Computed values

| Compound | Symmetry | Case | Functional | Remark | Result |
|---|---|---|---|---|---|
| cubic Rb2TlRuF6 | Fm-3m, no. 225 | - | DFT (r2SCAN) | - | spin polarisation of the electronic states near the Fermi level -100 %; largest on-site spin moment 0.841 μB |
| tetragonal VSn4 | I-42m, no. 121 | -1% uniaxial strain along [100] | DFT (PBEsol) | doubtful | largest on-site spin moment 1.228 μB |
| tetragonal Nb2MnAu9 | P4/mmm, no. 123 | - | r²SCAN+SOC | - | computed bandgap 0.00 eV |
| hexagonal Co4PdNi | P-6m2, no. 187 | - | r²SCAN+rVV10 | - | mean density of states in a window of roughly ±0.2 eV centred on EF 0.604 states/eV per atom; spin polarisation of the electronic states near the Fermi level -55.11 %; largest on-site spin moment 1.947 μB |